First-principles data

formula, space group, system, theory, remark, ²⁹Si A-tensor principal component of least magnitude [MHz], ²⁹Si principal hyperfine coupling constant (intermediate in magnitude) [MHz], ²⁹Si HF tensor principal value Aii (largest in magnitude) [MHz]
zircon-type hafnium silicate, -, "P(Si)–P(Si), charge +1, spin 1/2, about C1 symmetry, nucleus: Si with 4 O at 1.62 to 1.63 Å, 5.51 Å from the atom with the most spin", HSE06, this charge is never the stable one; the isotropic part lacks core polarization, -1.52, -1.60, -2.18
silicon, -, "Se(Si)–Ni(i), charge +1, spin 1/2, about Cs symmetry, nucleus: Si with 4 Si at 2.35 to 2.36 Å, 7.89 Å from the atom with the most spin, mean of 2 alike", HSE06, probably depends on the cell's size; the isotropic part lacks core polarization, -10.0, -10.6, -12.9
α-quartz silica, "P3221, #154", "Hf(Si)–Hf(Si), charge +1, spin 1/2, about C1 symmetry, nucleus: Si with 4 O at 1.59 to 1.63 Å, 3.53 Å from the atom with the most spin", HSE06, the isotropic part lacks core polarization, 2.21, 3.29, 3.65
4H-SiC, P63mc, "Ru on Si's site, 4H polytype, charge +1, spin 1/2, on the hexagonal site of Si, about C1 symmetry, nucleus: Si with 4 C at 1.87 to 1.90 Å, 3.11 Å from the atom with the most spin", HSE06, "sensitive to the k-mesh; rough, as it's sensitive to the k-mesh; the isotropic part lacks core polarization", -12.8, -13.2, -20.0
zincblende Si0.5Ge0.5, -, "Pd(Si), an ordered alloy, charge -1, spin 1/2, about C1 symmetry, nucleus: Si with 4 Ge at 2.40 to 2.41 Å, 3.99 Å from the atom with the most spin, mean of 2 alike", HSE06, "not the lowest state that a search found; the ground state is unsure; sensitive to the k-mesh; rough, as it's sensitive to the k-mesh; the isotropic part lacks core polarization", -19.5, -20.5, -29.1
Si2N2O, Cmc21, "Mn on Si's site, charge +1, spin 1, about C1 symmetry, nucleus: Si with 1 O at 1.61 Å and 3 N at 1.71 to 1.76 Å, 3.0 Å from the atom with the most spin, mean of 2 alike", HSE06, the isotropic part lacks core polarization, -5.94, -6.14, -9.20